DFT results

| Compound | Case | Method | Remark | Energy to move that O into the electrode [eV] |
|---|---|---|---|---|
| a shorted capacitor of polar (Pca21) Hf0.5Zr0.5O2 (001) between Ta-ended TaC(111) electrodes | 8 cation planes thick, ordered alloy, rock-salt TaC strained to fit the film, abrupt single-domain model, polarization counted from cubic fluorite, polarized from bottom to top, with one O moved from the film's outermost layer into the electrode at the top interface, one per 79 Å², neutral cell | PBEsol with a finer k-mesh on r2SCAN+rVV10 geometries | the same calculation in r2SCAN+rVV10 missed its lab check; an electrode reconstructed; the defect may be spread over several sites | 2.85 |
| a shorted capacitor of polar (Pca21) HfO2 (001) between NiSi2(110) electrodes | 8 cation planes thick, fluorite-type NiSi2 strained to fit the film, abrupt single-domain model, polarization counted from cubic fluorite, polarized from bottom to top, with one O moved from the film's outermost layer into the electrode at the top interface, one per 79 Å², neutral cell | r2SCAN+rVV10 | this method missed its lab check; includes a change in the film far from the defect | 3.33 |
| a shorted capacitor of polar (Pca21) Hf0.5Zr0.5O2 (001) between Ru(0001) electrodes | 8 cation planes thick, ordered alloy, hcp Ru strained to fit the film, abrupt single-domain model, polarization counted from cubic fluorite, polarized from bottom to top, with one O moved from the film's outermost layer into the electrode at the bottom interface, one per 79 Å², neutral cell | LDA on r2SCAN+rVV10 geometries | the same calculation in r2SCAN+rVV10 missed its lab check; the electrode is strained by up to 5.9% | 3.77 |
| Ag/o-Hf0.5Zr0.5O2/Ag stack in short circuit ((001)-oriented Pca2_1 film, (111)-oriented metal) | 8 cation planes thick, ordered alloy, fcc Ag strained to fit the film, abrupt single-domain model, polarization counted from cubic fluorite, polarized from bottom to top, with one O moved from the film's outermost layer into the electrode at the bottom interface, one per 79 Å², neutral cell | PBEsol on r2SCAN+rVV10 geometries | the same calculation in r2SCAN+rVV10 missed its lab check | 3.08 |
| a shorted capacitor of polar (Pca21) Hf0.5Zr0.5O2 (001) between Ta(110) electrodes | 8 cation planes thick, ordered alloy, bcc Ta strained to fit the film, abrupt single-domain model, polarization counted from cubic fluorite, polarized from bottom to top, with one O moved from the film's outermost layer into the electrode at the bottom interface, one per 79 Å², neutral cell | LDA on r2SCAN+rVV10 geometries | the same calculation in r2SCAN+rVV10 missed its lab check | 0.83 |